Simulation summary

A gain peak (mostly the Si-H stretch of SiH3 bonded to Si) in the infrared difference spectrum (after less before, reacting groups only, field normal to the surface, 20 cm-1 line width) of the step Si2H6(g) → Si2H5* + H* (at neighbouring atoms of two dimers in one row (bare Ge and bare Ge)) on bare Ge(001)-2×1 (in-plane cell area of 2.6 nm²) was studied in r²SCAN+rVV10 (remark: not checked against measurements; the product may have lower forms), where its increase in IIR per cell, reported as one line of the same peak amplitude equals 12 km/mol.